{"compound": "Si atom adsorbed on the Ru(10-15) surface", "method": "RPBE//rev-vdW-DF2", "remark": "the same calculation in rev-vdW-DF2 missed its lab check", "formation energy (against SiH4(g) and H2(g)) [eV]": -1.95}